Computed values

Within r²SCAN, Hf0.5Zr0.5O2:Ba (Pca2₁, 6.25% cation-site substitution, 3.12% of O sites vacant for charge balance) ((001)-oriented film, ε = 0% (biaxial), one Hf15Zr15Ba2O62 special quasirandom structure, monodomain, x1 along the long cell axis, x3 along P referenced to fluorite) (remark: not checked against measurements) is found to have a piezoelectric tensor element e33 of -1.40 C/m2, a piezoelectric tensor element e31 of -1.80 C/m2, a piezoelectric tensor element e32 of -2.01 C/m2, a piezoelectric tensor element e15 of -0.40 C/m2 and a piezoelectric tensor element e24 of 0.48 C/m2. wurtzite ZnO with Ga on 12.5% of the cation sites and compensating vacancies on 6.25% of the cation sites (stress-free, one quasi-random Zn39Ga6O48 cell, single domain) was studied in r2SCAN+rVV10 (remark: not checked against measurements), where its piezoelectric tensor element e33 equals 1.39 C/m2, its piezoelectric tensor element e31 equals -0.51 C/m2, its piezoelectric tensor element e15 equals -0.46 C/m2 and its substrate-clamped piezoelectric coefficient (e31,f) equals -1.25 C/m2. Within GGA-PBEsol, polar orthorhombic (Pca21) Hf0.5Zr0.5O2 with Sr on 6.25% of the cation sites and compensating vacancies on 3.12% of the O sites ((001) film at +2% biaxial strain, one quasi-random Hf15Zr15Sr2O62 cell, single domain, axis 1 the long one and 3 along the polarization as counted from fluorite) (remark: not checked against measurements) is found to have a piezoelectric tensor element e33 of -1.89 C/m2, a piezoelectric tensor element e31 of -2.44 C/m2, a piezoelectric tensor element e32 of -2.06 C/m2, a piezoelectric tensor element e15 of -0.65 C/m2 and a piezoelectric tensor element e24 of 0.36 C/m2. Within r2SCAN+rVV10, wurtzite AlN with Mg on 25% of the cation sites and Hf on 25% of the cation sites, with the dopants filling whole columns along c (stress-free, Al24Mg12Hf12N48 cell, single domain) (remark: not checked against measurements) is found to have a piezoelectric tensor element e33 of 3.01 C/m2, a piezoelectric tensor element e31 of -0.84 C/m2, a piezoelectric tensor element e15 of -0.20 C/m2 and a substrate-clamped piezoelectric coefficient (e31,f) of -2.68 C/m2. polar orthorhombic (Pca21) ZrO2 with N on 3.12% of the anion sites and Cl on 3.12% of the anion sites (stress-free, Zr32O60N2Cl2 cell, single domain, axis 1 the long one and 3 along the polarization as counted from fluorite) was studied in LDA (remark: not checked against measurements), where its piezoelectric tensor element e33 equals -1.68 C/m2, its piezoelectric tensor element e31 equals -1.20 C/m2, its piezoelectric tensor element e32 equals -1.70 C/m2, its piezoelectric tensor element e15 equals -0.22 C/m2 and its piezoelectric tensor element e24 equals 0.67 C/m2. polar orthorhombic (Pca21) HfO2 with Ca on 3.12% of the cation sites and Ta on 6.25% of the cation sites (stress-free, one quasi-random Hf29Ta2CaO64 cell, single domain, axis 1 the long one and 3 along the polarization as counted from fluorite) was studied in r²SCAN (remark: not checked against measurements), where its piezoelectric tensor element e33 equals -1.25 C/m2, its piezoelectric tensor element e31 equals -1.94 C/m2, its piezoelectric tensor element e32 equals -1.46 C/m2, its piezoelectric tensor element e15 equals -0.29 C/m2 and its piezoelectric tensor element e24 equals 0.66 C/m2. Within GGA-PBEsol, Hf0.5Zr0.5O2:Tb (Pca2₁, 6.25% cation-site substitution, 1.56% of O sites vacant for charge balance) (mechanically free, single Hf15Zr15Tb2O63 SQS, monodomain, long axis as 1, polarization as 3, sign of P taken from the fluorite reference) (remark: not checked against measurements) is found to have a piezoelectric tensor element e33 of -1.37 C/m2, a piezoelectric tensor element e31 of -1.26 C/m2, a piezoelectric tensor element e32 of -1.52 C/m2, a piezoelectric tensor element e15 of -0.19 C/m2 and a piezoelectric tensor element e24 of 0.69 C/m2. Within LDA, Ce-doped polar orthorhombic HfO2 (Pca2₁) with Ce on 12.5% of cation sites ((001)-oriented film, ε = -2% (biaxial), one Hf28Ce4O64 special quasirandom structure, monodomain, x1 along the long cell axis, x3 along P referenced to fluorite) (remark: not checked against measurements) is found to have a piezoelectric tensor element e33 of -0.98 C/m2, a piezoelectric tensor element e31 of -0.52 C/m2, a piezoelectric tensor element e32 of -1.27 C/m2, a piezoelectric tensor element e15 of 0.12 C/m2 and a piezoelectric tensor element e24 of 0.84 C/m2. Within r²SCAN, polar orthorhombic (Pca21) ZrO2 with Ge on 3.12% of the cation sites and Sn on 3.12% of the cation sites (stress-free, one quasi-random Zr30GeSnO64 cell, single domain, axis 1 the long one and 3 along the polarization as counted from fluorite) (remark: not checked against measurements) is found to have a piezoelectric tensor element e33 of -1.83 C/m2, a piezoelectric tensor element e31 of -2.69 C/m2, a piezoelectric tensor element e32 of -2.16 C/m2, a piezoelectric tensor element e15 of -0.43 C/m2 and a piezoelectric tensor element e24 of 0.85 C/m2. polar orthorhombic (Pca21) ZrO2 with Sn on 6.25% of the cation sites ((001) film at -2% biaxial strain, one quasi-random Zr30Sn2O64 cell, single domain, axis 1 the long one and 3 along the polarization as counted from fluorite) was studied in LDA (remark: not checked against measurements), where its piezoelectric tensor element e33 equals -1.29 C/m2, its piezoelectric tensor element e31 equals -0.85 C/m2, its piezoelectric tensor element e32 equals -1.87 C/m2, its piezoelectric tensor element e15 equals -0.05 C/m2 and its piezoelectric tensor element e24 equals 0.84 C/m2. Hf0.5Zr0.5O2:(Al,H) in the polar Pca2₁ phase, 3.12% cation-site Al and 1.56% anion-site H (mechanically free, single Zr16Hf15AlO63H SQS, monodomain, long axis as 1, polarization as 3, sign of P taken from the fluorite reference) was studied in r²SCAN (remark: not checked against measurements), where its piezoelectric tensor element e33 equals -1.51 C/m2, its piezoelectric tensor element e31 equals -1.90 C/m2, its piezoelectric tensor element e32 equals -1.65 C/m2, its piezoelectric tensor element e15 equals -0.32 C/m2 and its piezoelectric tensor element e24 equals 0.68 C/m2. polar orthorhombic (Pca21) Hf0.5Zr0.5O2 with Sr on 6.25% of the cation sites and W on 6.25% of the cation sites (mechanically free, single Hf14Zr14Sr2W2O64 SQS, monodomain, long axis as 1, polarization as 3, sign of P taken from the fluorite reference) was studied in r2SCAN+rVV10 (remark: not checked against measurements), where its piezoelectric tensor element e33 equals -1.80 C/m2, its piezoelectric tensor element e31 equals -2.20 C/m2, its piezoelectric tensor element e32 equals -1.78 C/m2, its piezoelectric tensor element e15 equals -0.28 C/m2 and its piezoelectric tensor element e24 equals 0.71 C/m2. polar orthorhombic (Pca21) HfO2 with Se on 6.25% of the anion sites (stress-free, Hf32O60Se4 cell, single domain, axis 1 the long one and 3 along the polarization as counted from fluorite) was studied in HSE (remark: not checked against measurements), where its piezoelectric tensor element e33 equals -1.45 C/m2, its piezoelectric tensor element e31 equals -1.22 C/m2, its piezoelectric tensor element e32 equals -0.76 C/m2, its piezoelectric tensor element e15 equals -0.14 C/m2 and its piezoelectric tensor element e24 equals 0.39 C/m2. polar orthorhombic (Pca21) HfO2 with Ga on 9.38% of the cation sites and V on 9.38% of the cation sites (stress-free, one quasi-random Hf26Ga3V3O64 cell, single domain, axis 1 the long one and 3 along the polarization as counted from fluorite) was studied in LDA (remark: not checked against measurements; functionals disagree widely), where its piezoelectric tensor element e33 equals -1.75 C/m2. Within HSE, wz-GaN:Zn,Ge with 25% Zn and 25% Ge as percentages of all cation sites (stress-free, Ga24Zn12Ge12N48 SQS supercell, one configuration, monodomain) (remark: not checked against measurements) is found to have a piezoelectric tensor element e33 of 0.67 C/m2, a piezoelectric tensor element e31 of -0.35 C/m2, a piezoelectric tensor element e15 of -0.26 C/m2 and a substrate-clamped piezoelectric coefficient (e31,f) of -0.52 C/m2. Within HSE, HfO2:Tm (Pca2₁, 6.25% cation-site substitution, 1.56% of O sites vacant for charge balance) (mechanically free, single Hf30Tm2O63 SQS, monodomain, long axis as 1, polarization as 3, sign of P taken from the fluorite reference) (remark: not checked against measurements) is found to have a piezoelectric tensor element e33 of -1.18 C/m2, a piezoelectric tensor element e31 of -1.60 C/m2, a piezoelectric tensor element e32 of -1.32 C/m2, a piezoelectric tensor element e15 of -0.26 C/m2 and a piezoelectric tensor element e24 of 0.51 C/m2. wz-GaN:Ca,Ge with 12.5% Ca and 12.5% Ge as percentages of all cation sites (stress-free, Ga36Ca6Ge6N48 SQS supercell, one configuration, monodomain) was studied in HSE (remark: not checked against measurements), where its piezoelectric tensor element e33 equals 0.83 C/m2, its piezoelectric tensor element e31 equals -0.38 C/m2, its piezoelectric tensor element e15 equals -0.30 C/m2 and its substrate-clamped piezoelectric coefficient (e31,f) equals -0.64 C/m2. orthorhombic Pca2_1 ZrO2 with La and Sc on 6.25% and 6.25% of the cation sites and compensating V_O on 3.12% of the O sites (mechanically free, single Zr28La2Sc2O62 SQS, monodomain, long axis as 1, polarization as 3, sign of P taken from the fluorite reference) was studied in HSE (remark: not checked against measurements; a more distorted form of the stress-free polar phase is lower), where its piezoelectric tensor element e33 equals -1.18 C/m2, its piezoelectric tensor element e31 equals -1.38 C/m2, its piezoelectric tensor element e32 equals -1.60 C/m2, its piezoelectric tensor element e15 equals -0.17 C/m2 and its piezoelectric tensor element e24 equals 0.53 C/m2. polar orthorhombic (Pca21) HfO2 with Ca on 6.25% of the cation sites and Nb on 12.5% of the cation sites (mechanically free, single Hf26Nb4Ca2O64 SQS, monodomain, long axis as 1, polarization as 3, sign of P taken from the fluorite reference) was studied in r²SCAN (remark: not checked against measurements; linear only in small strains), where its piezoelectric tensor element e33 equals -1.37 C/m2, its piezoelectric tensor element e31 equals -2.13 C/m2, its piezoelectric tensor element e32 equals -1.59 C/m2, its piezoelectric tensor element e15 equals -0.20 C/m2 and its piezoelectric tensor element e24 equals 1.22 C/m2.